Q: What does r²SCAN+rVV10 give for the reaction Sn-O + NH3 → Sn-NH2 + H-O of one molecule with one Sn-O bond in amorphous phase of SnO2 (for cleavage of one 2.01 Å bond selected for a low transition-state energy, where the attacked Sn has 6 O neighbors and the departing O has 3 Sn neighbors, with angles of 132° and 138° to the bond at that O) (remark: a learned potential made the glass; the attacked bond doesn't fully break)?
A: The calculated band gap E_g at Γ for the transition structure is 1.36 eV and the calculated E_g(Γ) of the product cell is 1.30 eV.

Task: estimate the optB88-vdW//rev-vdW-DF2 result for atomic H adsorbed on Mo(321) precovered with 1.8 acac per nm² (1.67 nm² cell, acac: acetylacetonate) (remark: the same calculation in rev-vdW-DF2 missed its lab check on clean surfaces; the layer has a lower arrangement that the search missed; the clean surface's cell may differ in width).
Answer: adsorption energy difference from the bare surface (positive if weaker) 0.01 eV

Q: What does rev-vdW-DF2 give for the band of the Pt-C stretch of CH3 bonded to Pt (2 modes per cell) at the reacting site after the step Pt(MeCp)Me3 → C9H15Pt* + H* (Pt(MeCp)Me3 dissociates at a C-H bond of the ring's methyl) on Ir(111)-(2×2)-O (fcc hollow, 1/4 ML) (A_cell = 1.0 nm²) (remark: such values missed their lab check in r2SCAN+rVV10; the product may have lower forms)?
A: The harmonic vibrational frequency (intensity-weighted average) is 554 cm^-1.

Q: What does r²SCAN+rVV10 give for a C atom (bonded to 3 H and Si; one of 2 alike) of intact adsorbed SiMe2Cl2 on clean TiN(100) slab (coverage 0.86 × 10¹⁴ cm⁻²) (remark: partly dissociated, with a bond stretched by over 18%; at best metastable, as a reacted form is lower)?
A: The r(C-H) is 1.09 Å, the r(C-Si) is 1.88 Å and the Δz above the uppermost heavy atom of the adsorbate-free surface is 2.8 Å.

Task: estimate the r²SCAN-D4/SMD//B3LYP-D4 result for the aqueous cleavage of the Si-Si bond of SiH(OSiH3)(SiH3)-SiH3 (a cluster model of silicon's native oxide) by F⁻ with NH4⁺ (1 M pre-complexed etchant, +3 explicit H2O, associative route) (remark: this method missed its lab check; no saddle was found, so a constrained structure stands in for it).
Answer: G_rel of the 1st TS (forming Si–F bond, 25 °C, zero at separated reactants) 44.5 kJ mol⁻¹ and Gibbs free energy ΔG at 25 °C of the second transition state, in which the Si–Si bond breaks, referenced to infinitely separated reactants 81.0 kJ mol⁻¹

Task: estimate the optB88-vdW//rev-vdW-DF2 result for the reaction CHC* → C2* + H* on Sc/Si-terminated ScSi(010) (axes c < a < b) (remark: not checked against measurements).
Answer: surface reaction energy ΔE, each adsorbate in its own cell -0.19 eV

Q: What does r2SCAN meta-GGA give for an O atom (bonded to 4 Zn; 3.08 Å from the defect) at an O vacancy (charge +2; the missing O was bonded to 1 In and 3 Zn; nearest metals Zn at 2.2 Å, Zn at 2.2 Å, In at 2.6 Å, Zn at 2.6 Å and Zn at 3.5 Å) in amorphous oxide of In and Zn in the atomic ratio 1:3 (remark: not checked against measurements; a learned potential made the glass; without the cell's charged background, about 0.2 eV higher per unit of positive charge; with the core hole its sign may differ)?
A: The O 1s BE shift (initial state only) vs. mean O BE of the defect-free film is 0.64 eV and the initial-state O 1s core-level binding energy shift relative to the same atom in the defect-free structure is 0.31 eV.

Q: What does LAK + defect scattering theory give for a defect pair of interstitial O and an Al vacancy in Al2Ti intermetallic (Cmmm) (vacant Al 2b position, lattice parameter a < b) (remark: not checked against measurements)?
A: The Tr(Δρ_0)/(3c) (c → 0) is 32.4 μΩ cm per at.%.

Task: estimate the HSE06 hybrid DFT result for N_O point defect close to the interface of amorphous HfO2 on amorphous InGaZn4O7 (layer: amorphous InGaZn4O7, distance from interface 2: 4.0 Å, bonded atoms: 1 Ga + 2 Zn) (remark: one site in one model; a metastable level; the glass itself may hold the carrier; includes a wider rearrangement of the stack; not converged with the cell's size; this method missed its lab check; includes rebonding).
Answer: configuration-coordinate difference ΔQ between the +4 and +3 charge states 25.0 amu^½ Å

Q: What does PBEsol on r²SCAN geometries give for an extra Ag atom in methyl-doped organosilicate glass (SiCOH) at one CH3 to three Si (net charge 0, mean of the cells) (remark: not checked against measurements; the glass is a bond-switching model; a lower path may be missing)?
A: The migration barrier over 10 Å from the lowest-energy site is 0.33 eV.

Q: What does r2SCAN meta-GGA give for an In dopant on a Zn site in zinc selenide ZnSe (net charge +1 e)?
A: The q_Bader(Se) averaged over 4 atoms 2.6 Å from the defect center is -0.79 e and the q_Bader(Zn) averaged over 12 atoms 4.1 Å from the defect center is 0.80 e.

Q: What does r²SCAN+rVV10 give for ZnS in the NaCl (B1) structure containing 8.33% magnesium on the metal sites (unstressed, disorder represented by a single Zn44Mg4S48 quasirandom cell) (remark: this method missed its lab check)?
A: The relative energy with respect to the wurtzite phase is 494.7 meV per formula unit.

Task: estimate the PBEsol on HSE06 geometries result for Si on Ga's site next to a vacancy of P in zinc-blende GaP (F-43m) (charge -1, spin 1/2, about C1 symmetry, nucleus: P with 4 Ga at 2.35 to 2.40 Å, 2.4 Å from the atom with the most spin, mean of 2 alike) (remark: a lower, rearranged state exists).
Answer: Voronoi spin population of the atom 0.041 electrons

Task: estimate the DD-r²SCAN result for a defect pair of interstitial H and the O self-interstitial in monoclinic HfO2 (P21/c) (μ_tot(q = -2) = 1 μB, μ_tot(q = -3) = 0 μB, q = -3 in a metastable atomic configuration) (remark: one charge is never the lowest (negative U); the pair isn't bound at some charges; such values missed their lab check).
Answer: relaxation energy in charge state -2, from the equilibrium geometry of charge state -3 2.75 eV

Task: estimate the transition-state theory on HSE06-D3(BJ)//r²SCAN+rVV10 with a ωB97M-V cluster correction result for the etch step (*Ge)SiF3 → *GeF + SiF2(g) (SiF2 leaving) on Ge(111):H (1 H per top Ge) (1.25 nm² slab model) (remark: r2SCAN+rVV10 missed its lab check on barriers; the products lie above the transition state; the saddle may be that of another motion).
Answer: log₁₀[k(25 °C)/s⁻¹] for the barrier-crossing step -28.6, log₁₀[k(250 °C)/s⁻¹] for the barrier-crossing step -10.1 and log₁₀[k(600 °C)/s⁻¹] for the barrier-crossing step -0.3

Q: What does r²SCAN on r²SCAN+rVV10 geometries give for a free-standing (101) film of 6 cation layers cut from anatase (I41/amd) TiO2 (2×1 cell, bare, doped with 1 Sr for Ti and 1 O vacancy per 39 Å² cell, dopants in the second cation layer) (remark: not checked against measurements)?
A: The solution energy (taking up rock-salt SrO and giving off rutile TiO2) is 0.751 eV per Sr and the doping-induced shift of the dopant-side vacuum level relative to the far-side vacuum level is 0.29 eV.